{"compound": "Cs3Tl2NpCl9", "space_group": "No. 164", "method": "r2SCAN+rVV10", "volume [Å³ per atom]": 37.9}
{"compound": "YPdCuSi2", "space_group": "No. 119", "method": "r²SCAN", "volume [Å³ per atom]": 16.3}
{"compound": "Cs2PdBr3F", "space_group": "No. 38", "method": "r2SCAN+rVV10", "volume [Å³ per atom]": 34.1}
{"compound": "Cs2LiPuI6", "space_group": "No. 12", "method": "r2SCAN+rVV10", "volume [Å³ per atom]": 42.6}